| formula | symmetry | case | method | remark | result |
|---|---|---|---|---|---|
| Sc6MoO12 | R-3 | native scandium interstitial (Sc_i) | r2SCAN with HSE06 band edges | further charges may be stable | zero-phonon transition energy for hole capture by the q = +2 defect 3.00 eV; lattice relaxation energy for hole capture by the +2 charge state 1.07 eV; PL peak position for radiative hole capture by the +2 charge state 1.92 eV; photoluminescence linewidth at 300 K for recombination of a valence-band hole with the defect in charge state +2 0.69 eV |
| Li3TlTiS4 | P-43m | titanium-site vacancy (V_Ti), at the allowed chemical potentials that minimize its formation energy | r2SCAN+rVV10 with HSE06 band edges | further charges may be stable | energy of defect formation with the Fermi level at the gap centre 1.57 eV |
| α-PbO2-type SnO2 | - | carbon substitutional on oxygen (C_O) | HSE06 | further charges may be stable | trap level Et − Ev (2+/4+) 2.08 eV; trap depth Ec − Et (2+/4+) 1.05 eV; trap level Et − Ev (+/2+) 2.24 eV; trap depth Ec − Et (+/2+) 0.89 eV; trap level Et − Ev (0/+) 2.70 eV; donor ionization energy (0/+) 0.43 eV |
| YIrSi | Pnma | (101) surface, ending in Y2Si over Ir | r2SCAN | - | direction-averaged surface stress (tensile positive) 1.4 N/m |